{"formula": "Ca1 Pt2 Sc1 Zn2", "sg": "P-3m1, no. 164", "xc": "r2SCAN", "E_form [eV atom⁻¹]": -0.86}
{"formula": "Br8 Cd1 Tl2", "sg": "C2/m, no. 12", "xc": "r2SCAN + spin-orbit coupling", "valence-band spin splitting [meV]": 0.00, "valence-band spin-splitting strength αv [eV Å]": 0.00, "conduction-electron spin splitting [meV]": 0.00, "spin-splitting strength α in the conduction band [eV Å]": 0.00}
{"formula": "Au3 Ba3 Zn2", "sg": "Cmcm, no. 63", "xc": "r2SCAN", "average Bader charge of Ba [e]": 1.23, "average Bader charge of Au [e]": -1.16, "average Bader charge of Zn [e]": -0.11}
{"formula": "Ta4AuAlC2", "sg": "P-6m2", "xc": "r2SCAN", "unscreened free-electron (Drude) plasma energy [eV]": 3.82, "minimum unscreened plasma energy over polarizations [eV]": 2.23, "energy of the lowest-lying plasmon [eV]": 19.66, "LSPR quality factor −ε′/ε″ (λ = 633 nm)": 0.02, "opaque-surface solar absorptance α_sol [%]": 44, "visible transmittance T_vis at a film thickness of 10 nm [%]": 25}
{"formula": "Au1 Br2 Cl2 K2", "sg": "Fmmm, no. 69", "xc": "r2SCAN+rVV10", "calculated energy gap [eV]": 0.47}
{"formula": "Ba2 In1 Mo1 O6", "sg": "I4/mmm, no. 139", "xc": "r2SCAN+U shifted to the HSE06 gap", "calculated excess of the optical onset over the energy gap [eV]": 1.63, "E_onset (direct absorption, α = 10/μm) [eV]": 3.35, "direct-transition absorption coefficient α(589 nm) [per μm]": 0.42, "η_max of an ideal 0.5 μm thick solar cell (direct transitions only) [%]": 3.3}
{"formula": "Nb1 O8 P2 Tl1", "sg": "P2_1/c, no. 14", "xc": "r2SCAN", "E_form [eV atom⁻¹]": -2.40}
{"formula": "SrCaMg2Sn2", "sg": "P-3m1", "xc": "r2SCAN", "mean Bader basin volume V_Bader of Sr [Å^3]": 22.4, "mean Bader basin volume V_Bader of Ca [Å^3]": 15.3, "mean Bader basin volume V_Bader of Mg [Å^3]": 9.2, "mean Bader basin volume V_Bader of Sn [Å^3]": 57.2}
{"formula": "La3 Na3 Pa1 S8", "sg": "R-3m, no. 166", "xc": "r2SCAN+rVV10", "E_form [eV atom⁻¹]": -2.07}
{"formula": "P7 Sr1", "sg": "P2_1/c, no. 14", "xc": "r2SCAN", "elastic modulus c11 [GPa]": 62.3, "elastic modulus c12 [GPa]": 27.4, "elastic modulus c13 [GPa]": 27.5, "elastic modulus c22 [GPa]": 125, "elastic modulus c23 [GPa]": 20.6, "elastic modulus c33 [GPa]": 61.8}
{"formula": "Rh4Pt5Cu", "sg": "P4/mmm", "xc": "r2SCAN", "absolute local spin moment on Pt including SOC [μ_B]": 0.14, "total spin magnetization with SOC [μB per formula unit]": 1.15}
{"formula": "Mg1 Pd4 Ti2 Zn1", "sg": "R-3m, no. 166", "xc": "r2SCAN", "Re(ε) at 633 nm": -3.0, "absorptive part ε2 of the complex permittivity for 633 nm light": 16}
{"formula": "Cl7 Ge1 Rb3", "sg": "P4/mbm, no. 127", "xc": "r2SCAN+rVV10", "effective hole mass parallel to the ab plane [mₑ]": 8.2, "hole effective mass along c [mₑ]": 14}
{"formula": "Cl8 Ir1 Li2 Na1", "sg": "P-1, no. 2", "xc": "r2SCAN+rVV10", "magnetization M [Bohr magnetons per atom]": 0.00}
{"formula": "Ga8 Sn1 Zn2", "sg": "Cmmm, no. 65", "xc": "r2SCAN", "ωp [eV]": 6.13, "Fermi velocity vF (rms) [×10⁵ m/s]": 9.09, "resistivity–mean free path product (ρλ) [×10⁻¹⁶ Ω m²]": 12.6, "smallest principal plasma frequency [eV]": 5.76, "ωp,max [eV]": 6.52, "best-axis ρλ [×10⁻¹⁶ Ω m²]": 10.7}
{"formula": "Ag1 Cu1 Sr1", "sg": "I-4m2, no. 119", "xc": "r2SCAN", "reflectance at 450 nm [%]": 58, "reflectance at 550 nm [%]": 64, "reflectance at 633 nm [%]": 64, "reflectance at 650 nm [%]": 64}
{"formula": "ZrSb2", "sg": "Pnnm", "xc": "r2SCAN", "E_form [eV atom⁻¹]": -0.64}
{"formula": "Co1 Mg2 Sc1", "sg": "P4mm, no. 99", "xc": "r2SCAN", "magnitude of CQ(Co) [MHz]": 27.8, "frequency of the uppermost Co NQR line [MHz]": 5.95}
{"formula": "Ta4Au2CN", "sg": "P-3m1", "xc": "r2SCAN", "DOS(EF) (with SOC) [per eV per atom]": 0.43}
{"formula": "Sb5 Ti10 V1", "sg": "I422, no. 97", "xc": "r2SCAN", "DOS(EF) (with SOC) [per eV per atom]": 0.80}
{"formula": "Au3 Sc1 Zn2", "sg": "P-3m1, no. 164", "xc": "r2SCAN", "small-sphere absorption in water over the 400–700 nm range [μm²/μm³]": 22, "small-sphere absorption in water over the 700–1350 nm range [μm²/μm³]": 2.9}
{"formula": "wurtzite MgS", "sg": "P63mc", "xc": "r2SCAN", "S 3p electron count per atom (filled states)": 5.5, "occupied S 3p band center relative to the valence band maximum [eV]": -1.34}
{"formula": "Ag2 F8 Sc1 Sr1", "sg": "P-1, no. 2", "xc": "r2SCAN", "electron density-of-states effective mass [mₑ]": 5.2, "effective conduction band density of states (300 K) [cm⁻³]": 2.9e+20, "energy distance to the next-lowest conduction band with the same spin orientation [eV]": 4.02, "hole effective mass mh* [mₑ]": 5.6, "hole density-of-states effective mass [mₑ]": 8.8, "Nv at 300 K [cm⁻³]": 6.5e+20}
{"formula": "Au1 Sc1 Sr1 Te3", "sg": "Cmcm, no. 63", "xc": "r2SCAN+rVV10", "electron density-of-states effective mass [mₑ]": 1.2, "effective conduction band density of states (300 K) [cm⁻³]": 3.5e+19, "CB1–CB2 separation [eV]": 0.00, "hole effective mass mh* [mₑ]": 0.35, "hole density-of-states effective mass [mₑ]": 0.50, "Nv at 300 K [cm⁻³]": 8.9e+18}
{"formula": "Mg1 Mo6 Te6", "sg": "C2/m, no. 12", "xc": "r2SCAN+rVV10", "Mo–Mo nearest-neighbor distance [Å]": 2.63, "first-neighbor distance r(Mo–Te) [Å]": 2.79, "first-neighbor distance r(Mg–Te) [Å]": 2.84}
{"formula": "Cu2 Rh1 Sc6", "sg": "Immm, no. 71", "xc": "r2SCAN", "unscreened free-electron (Drude) plasma energy [eV]": 1.89, "minimum unscreened plasma energy over polarizations [eV]": 1.70, "energy of the lowest-lying plasmon [eV]": 13.02, "LSPR quality factor −ε′/ε″ (λ = 633 nm)": 0.12, "opaque-surface solar absorptance α_sol [%]": 43, "visible transmittance T_vis at a film thickness of 10 nm [%]": 26}
{"formula": "Hf3Zn2Al4", "sg": "C2/m", "xc": "r2SCAN", "first-neighbor distance r(Zn–Al) [Å]": 2.48, "first-neighbor distance r(Hf–Al) [Å]": 2.93}
{"formula": "Ag1 Cs2 Cu1 F6", "sg": "I4/mmm, no. 139", "xc": "r2SCAN+U", "E_form [eV atom⁻¹]": -2.23}
{"formula": "Ca1 Ga2 Mo1 O6", "sg": "C2/c, no. 15", "xc": "r2SCAN+U shifted to the HSE06 gap", "refractive index in the long-wavelength limit": 2.02, "high-frequency dielectric constant": 4.06, "n(589 nm)": 2.05, "long-wavelength birefringence": 0.184, "Δn(589 nm)": 0.150, "E_onset (direct absorption, α = 1/μm) [eV]": 1.97}
{"formula": "Ir1 Pt1 S4", "sg": "C2/m, no. 12", "xc": "r2SCAN+rVV10", "E_form [eV atom⁻¹]": -0.42}
{"formula": "Al1 Cu2 Pd5", "sg": "Pbam, no. 55", "xc": "r2SCAN", "absorptive part of the interband relative permittivity at 0.5 eV": 75, "absorptive part of the interband relative permittivity at 0.75 eV": 73, "absorptive part of the interband relative permittivity at 1 eV": 45, "absorptive part of the interband relative permittivity at 1.25 eV": 32, "absorptive part of the interband relative permittivity at 1.5 eV": 25, "absorptive part of the interband relative permittivity at 2 eV": 16}
{"formula": "Zn4Al3", "sg": "P-1", "xc": "r2SCAN", "compression modulus [GPa]": 89}